First-principles data

With r²SCAN+rVV10, we obtain for a substitutional bromine impurity at the arsenic site in Al2SbAs (space group P-4m2, tetragonal) (chemically ordered alloy) an unpaired electron count at charge +2 of 0.0, an unpaired electron count at charge +1 of 1 and an on-site magnetic moment of Br in the +1 charge state, integrated over the PAW sphere of 0.01 μ_B.